At the rev-vdW-DF2 level, RhCl3* + B* → RhCl2* + BCl* on Rh(111) (23.8 B/nm² precoverage) (1.01 nm² cell) (remark: this method missed its lab check on clean surfaces' barriers; the surface itself rearranges; the layer rearranges into a lower form than its reference; an adsorbed state may be short-lived; it may split as it lands; the layer has a lower arrangement that the search missed; the barrier may be too high, as the path starts above the reactants' lowest state) shows an activation energy relative to the separately adsorbed reactants of 1.34 eV.

At the RPBE//rev-vdW-DF2 level, the Zr(C2H5)Br3* + H* → ZrBr3* + C2H6* step on Al-terminated ZrAl3(110) with the D0₂₃ structure shows an activation energy relative to the separately adsorbed reactants of 0.61 eV.

At the rev-vdW-DF2 level, the reaction Ti(CH3CH(CH3)O)4* + H* → Ti(CH3CH(CH3)O)3* + CH3CH(CH3)OH* on Si/Ti-terminated Ti5Si3(0001) (remark: this method missed its lab check; the program warned about an electronic state; the saddle is only one stage's, and another may be higher; a much lower path may exist; DFT didn't follow the whole path) shows an activation energy relative to the separately adsorbed reactants of 2.75 eV.

According to r²SCAN+rVV10//rev-vdW-DF2, the reaction NiCp2* + H* → Ni(Cp)* + CpH* on Ni(111) (remark: the same calculation in rev-vdW-DF2 missed its lab check; its magnetic state may differ from rev-vdW-DF2's; the path may rise further; only an estimate, as no saddle converged) has an activation energy relative to the separately adsorbed reactants of 0.61 eV.

At the r²SCAN+rVV10//rev-vdW-DF2 level, the reaction Zr(CH3)2Cp2* + H* → Zr(CH3)2(Cp)* + CpH* on Si-terminated ZrSi2(021) (axes c < a < b) (remark: the same calculation in rev-vdW-DF2 missed its lab check; the saddle is only one stage's, and another may be higher; a much lower path may exist; DFT didn't follow the whole path) shows an activation energy relative to the separately adsorbed reactants of 2.71 eV.

According to RPBE//rev-vdW-DF2, the elementary step MoF6* + SiCl3* → MoF5* + SiCl3F* on Si-terminated Mo5Si3(110) (remark: further bonds break past the saddle) has an activation energy relative to the separately adsorbed reactants of 1.29 eV.

According to rev-vdW-DF2, H2O* + Cl* → HCl* + OH* on Ru(0001) (5.9 Cl/nm² precoverage) (1.02 nm² cell) (remark: this method missed its lab check on clean surfaces' barriers) has an activation energy relative to the separately adsorbed reactants of 1.38 eV and a reverse activation barrier from the separately adsorbed products of 0.15 eV.

At the optB88-vdW//rev-vdW-DF2 level, the reaction IrCp(CO)2* + O* → Ir(CO)2* + cyclo[CH(O)CHCHCHCH]* on Ir(100) (remark: the same calculation in rev-vdW-DF2 missed its lab check; an adsorbate's ring lies on the surface, and has nearly left its metal; a much lower path may exist) shows an activation energy relative to the separately adsorbed reactants of 1.49 eV.

According to r²SCAN+rVV10//rev-vdW-DF2, the CH2CCH2* + O* → CH2CCH* + OH* step on the (111) surface of Pt (remark: the same calculation in rev-vdW-DF2 missed its lab check) has an activation energy relative to the separately adsorbed reactants of 1.44 eV.

At the r²SCAN+rVV10//rev-vdW-DF2 level, the step MoCl5* + H* → MoCl4* + HCl* on tetragonal MoSi2(110) terminated by Mo/Si (remark: the same calculation in rev-vdW-DF2 missed its lab check; the saddle is only one stage's, and another may be higher; DFT didn't follow the whole path) shows an activation energy relative to the separately adsorbed reactants of 2.03 eV.

At the r²SCAN+rVV10//rev-vdW-DF2 level, the reaction CH3NC(CH3)O* + O* → CH3C(O)NCH2* + OH* on Co(0001) (remark: the same calculation in rev-vdW-DF2 missed its lab check) shows an activation energy relative to the separately adsorbed reactants of 1.13 eV.

According to rev-vdW-DF2, the reaction HF* + O* → OH* + F* on Al/Cu-terminated η2-CuAl(001) (axes b < c < a) (remark: this method missed its lab check) has an activation energy relative to the separately adsorbed reactants of 0.08 eV.